{"formula": "α-cristobalite SiO2(101) with 4.9 single silanols per nm²", "case": "band of the O-H stretch of hydrogen-bonded OH bonded to Si (the lower in wavenumber of 2 such; one mode per cell) at the reacting site after the step Al-O-H* + Hf(NMe2)4 → Al-O-Hf(NMe2)3* + HNMe2 (earlier: AlMe3 monomer binds at O-H and loses Me as CH4, then H2O replaces the grafted group's Me with OH, releasing CH4 (twice)), 1.6 nm² cell", "xc": "r2SCAN+rVV10", "remark": "not checked against measurements; the product may have lower forms", "integrated IR absorption intensity per cell, polarised along the surface normal [km/mol]": 1400}